Simulation summary

Within r2SCAN with independent particles and HSE06's gap, at 589 nm, BaTa2O6 in #162 (gap: HSE06, wavelength: 589, thickness: 500) is found to have a real part of the refractive index at 589 nm (provided the direct gap exceeds the photon energy) of 1.95 and a refractive-index anisotropy Δn at 589 nm (when below the direct energy gap) of 0.066.
Within r2SCAN+U with independent particles and HSE06's gap, at 589 nm, KCr2F6 in #2 (gap: HSE06, wavelength: 589, thickness: 500) is found to have a real part of the refractive index at 589 nm (provided the direct gap exceeds the photon energy) of 1.51 and a refractive-index anisotropy Δn at 589 nm (when below the direct energy gap) of 0.044.
HfTa2O6F2 in #8 (gap: HSE06, wavelength: 589, thickness: 500) was studied in r2SCAN with independent particles and HSE06's gap, at 589 nm, where its real part of the refractive index at 589 nm (provided the direct gap exceeds the photon energy) equals 2.02 and its refractive-index anisotropy Δn at 589 nm (when below the direct energy gap) equals 0.112.
Ca5Mn4O10 in #5 (gap: HSE06, wavelength: 589, thickness: 500) was studied in r2SCAN+U with independent particles and HSE06's gap, at 589 nm, where its real part of the refractive index at 589 nm (provided the direct gap exceeds the photon energy) equals 2.06 and its refractive-index anisotropy Δn at 589 nm (when below the direct energy gap) equals 0.178.